DFT results

Task: estimate the HSE06 ΔSCF on r2SCAN+rVV10 geometries result for a surface Hf atom (bonded to 4 O and 2 F, and to Br of the adsorbate; 0.9 Å below the adsorbate-free surface's top heavy atom) beside reacted HBr (split into Br (on Hf) and H (on O)) on fluorinated monoclinic HfO2(001), with 7.6 bridging F per nm² (coverage 0.95 per nm²) (remark: its lab check passed, but had no case like this; one of several forms of this termination; the surface is metastable, as it has a lower form; other products may be lower; less sure for a transition metal in a compound).
Answer: Hf 4f7/2 binding energy shift relative to the substrate peak 0.48 eV